Computed values

Ti4GaC2As (space group #187) / optB88-vdW / ΔEf: -0.89 eV atom⁻¹
Hf2Zr2Co4ZnCd (space group #5) / LAK (remark: doubtful: it includes the strain energy of another functional's geometry) / ΔEf: 0.00 eV atom⁻¹
TiNiCuZn (space group #216) / r2SCAN / ΔEf: -0.28 eV atom⁻¹
TaIrSi (space group #216) / BEEF-vdW / ΔEf: -0.66 eV atom⁻¹
ZrTa2TiSi2 (space group Cm) / PBEsol / ΔEf: -0.68 eV atom⁻¹
PdNiSn (space group #129) / BEEF-vdW / ΔEf: -0.31 eV atom⁻¹
TiPt2Ge3 (space group #6) / PET-OMat-S (machine-learned potential) / ΔEf: -0.42 eV atom⁻¹
Cs2K2ZnP2 (space group #166) / TPSS (remark: doubtful: it includes the strain energy of another functional's geometry) / ΔEf: -0.39 eV atom⁻¹